Calculated properties

Task: estimate the DFT-r2SCAN result for LiNa2Nb2O6Ta in Cmcm.
Answer: calculated density 6.85 g/cm³, energy relative to competing phases 4 meV atom⁻¹ and E_coh 5.97 eV per atom